Computed values

1. ordered PtS0.75Se1.25 [P3m1], ordered P3m1 structure with 38% unlike-atom pairs: LDA (remark: doubtful: it includes the strain energy of another functional's geometry) formation energy -0.4 eV per atom